r²SCAN+rVV10 gives Lu<sub>8</sub>O<sub>8</sub>H<sub>3</sub>F<sub>5</sub> (R3m, No. 160) a cell volume per atom of 12.1 A^3/atom.

GGA-PBEsol predicts that a neutral Ba vacancy in Ba2Sr3InGa5 (P-6m2) (33-atom cell, from the pure elements) has a formation energy of 1.40 eV.

DSH gives an iron substitutional on manganese in thortveitite-type manganese(II) pyrophosphate (on 1 of 8 sublattice sites) (remark: not the ground state) a computed largest gap near E<sub>F</sub> of 6.108 eV, a computed HOMO-LUMO gap of 6.108 eV, a total spin magnetic moment of the cell of 39 Bohr magnetons and a largest single-site spin moment (m<sub>max</sub>) of 4.530 Bohr magnetons.

DFT-LDA gives the (100) surface of SrMgHfPt2 (I-4m2) (6.5 Å film) an electronic density of states near the Fermi level (within about 0.2 eV) of 0.493 states/eV per atom.

r²SCAN predicts that the (010) surface of CaIrO4 (P21/c) (7.7 Å film) has a surface energy per unit area of 0.79 J m⁻².

HISS predicts that ordered Mg<sub>0.75</sub>Zn<sub>0.25</sub>O (P4/nmm, No. 129) has a computed direct gap E<sub>g</sub>,dir of 6.487 eV.

r²SCAN gives a (100)-oriented Sr<sub>2</sub>Pd<sub>4</sub>P<sub>3</sub> surface (I-4m2, No. 119) (8.4 Å thick) an electronic density of states near the Fermi level (within about 0.2 eV) of 0.429 states/eV per atom.

HSE gives a (101)-oriented Au<sub>5</sub>Ag<sub>4</sub>Ge surface (P4/mmm, No. 123) (11.4 Å thick) an electronic density of states near the Fermi level (within about 0.2 eV) of 0.251 states/eV per atom.

GGA-PBEsol predicts that a (10-10)-oriented Mg<sub>2</sub>MnPd<sub>3</sub> surface (P-3m1, No. 164) (7.6 Å thick) (remark: not the ground state) has a surface energy per unit area of 1.57 J m⁻².

r²SCAN gives a vanadium substitutional on hafnium in Hf<sub>4</sub>SiP (P4/mcc, No. 124) (on 1 of 16 sublattice sites) a substitution energy E<sub>sub</sub> of 1.20 eV.

vdW-DF3-opt2 gives neutral antisite aluminum on the silver sublattice (site 1 of 3) in ordered BaAg<sub>2</sub>Ga<sub>1.5</sub>Al<sub>0.5</sub> (C222, No. 21) (periodic cell with 30 atoms) an electronic density of states near the Fermi level (within about 0.4 eV) of 0.571 states/eV per atom.

r²SCAN+D3(BJ) gives an ultrathin sheet of ZrSnSSe<sub>3</sub> (Pmn2<sub>1</sub>, No. 31) (2-layer slab) an average nearest-neighbor distance of 2.612 Å, a thickness d from the bottommost to the topmost atom of 9.334 Å and a mean spacing of neighbouring layers of 6.197 Å.

DFT-LDA predicts that a sheet of MnTe2 (P-3m1) (3 layers) has a magnetic moment of 0.76 μ_B/atom.

HSE predicts that a (10-11)-oriented Ce<sub>2</sub>N<sub>2</sub>Se surface (P-3m1, No. 164) (9.1 Å thick) has a computed direct gap E<sub>g</sub>,dir of 1.561 eV.

HSE12s predicts that a (110)-oriented La<sub>2</sub>NiSn<sub>4</sub> surface (Amm2, No. 38) (4.8 Å thick) has a computed band gap E<sub>g</sub> of 0.00 eV.

r²SCAN+D3(BJ) predicts that a titanium substitutional on tin in HfSnPtS<sub>6</sub> (P3m1, No. 156) (on 1 of 4 sublattice sites) has a substitution energy E<sub>sub</sub> of -2.38 eV.